{"formula": "BaYCo4P4", "sg": "P4/mmm", "case": "point defect V_Y^{0}, 40-atom supercell", "xc": "r2SCAN meta-GGA", "spin polarisation of the electronic states near the Fermi level [%]": 20.52, "net magnetic moment of the simulation cell (spin only) [μ_B]": 8.346, "largest on-site spin moment [μ_B]": 0.654}
{"formula": "MnAu2Ag", "sg": "I-4m2", "case": "(100)-oriented surface, d_slab = 6.0 Å", "xc": "HSE06 hybrid DFT", "remark": "doubtful", "spin polarisation of the electronic states near the Fermi level [%]": -13.16}
{"formula": "FeRh2S4", "sg": "I41/amd", "case": "point defect Br_S, 1 out of 16", "xc": "DFT (PBEsol)", "remark": "doubtful: the run may have ended in a false, metastable or unconverged electronic or spin state", "spin polarisation of the electronic states near the Fermi level [%]": -8.67}
{"formula": "Co2AgCu3", "sg": "P3m1", "case": "point defect Ni_Cu (next to 3 Ag and 9 Cu), 16.7% Ni doping", "xc": "r2SCAN meta-GGA", "remark": "doubtful", "spin polarisation of the electronic states near the Fermi level [%]": -43.86, "net magnetic moment of the simulation cell (spin only) [μ_B]": 7.596}